First-principles data

According to PBEsol on r²SCAN+rVV10 geometries, a substrate-free ZrO2 film with a thickness of 6 cation layers, cut parallel to the (001) plane of the polar Pca21 crystal (bulk polarization along c, both surfaces with 4 H2O adsorbed apiece per 27 Å² cell, surface polarity assigned as cleaved) (remark: not checked against measurements; the film left that phase as it relaxed, and what it became depends on the search) has a slab energy in excess of the bulk crystal and free H2O at 0 K, divided by the total area of both surfaces of -1.120 J/m² and an energy with respect to the bulk monoclinic (P21/c) phase and isolated H2O at 0 K of -258.7 meV per cation. At the one-shot HSE06 on r²SCAN+rVV10 orbitals and geometries level, a vacuum-separated HfO2 (100) slab containing 8 cation planes and constructed from the tetragonal structure (space group P42/nmc) (indexed using lattice parameters 3.6, 3.6 and 5.2 Å, applied biaxial strain of +1.5%, nothing adsorbed) (remark: not checked against measurements; the film left that phase as it relaxed, and what it became depends on the search) shows a slab excess energy over the equally strained bulk, divided by the combined area of both faces of 1.175 J/m² and a relative energy (unstrained monoclinic P21/c bulk taken as zero) of 513.1 meV per cation. According to r²SCAN+rVV10, a vacuum-separated Hf0.5Zr0.5O2 (101) slab containing 8 cation planes and constructed from the tetragonal structure (space group P42/nmc) (indexing cell 3.6 × 3.6 × 5.2 Å, alternate-plane Hf/Zr order, substitution per face: 4 × (2 F for one O) per 45 Å²) (remark: not checked against measurements; the film left that phase as it relaxed, and what it became depends on the search) has an excess energy normalised to surface area, averaged over both sides, taking the crystal and free HF and H2O at 0 K as zero of -1.203 J/m², an energy measured from bulk monoclinic (P21/c) and reservoirs of free HF and H2O at 0 K of -116.7 meV per cation, a formation energy of the F-substituted slab from the clean slab and HF with loss of H2O, per O replaced by 2 F (negative if favourable) of -1.908 eV and a size of the vacuum-level shift from one face to the other of 0.35 eV.